an O vacancy with added F near the interface of monoclinic HfO2(001) on amorphous SiO2, 1.5 Å into the monoclinic HfO2 from interface 1 | HISS (remark: one site in one model; a lower state of another sort isn't counted; not checked against measurements) | passivation reaction energy (negative if exothermic) exchanging atoms with F2 molecules (Fermi level at mid-gap of monoclinic HfO2): -6.16 eV | passivation reaction energy (negative if exothermic) from HF, releasing 1/2 H2 (Fermi level at mid-gap of monoclinic HfO2): -3.12 eV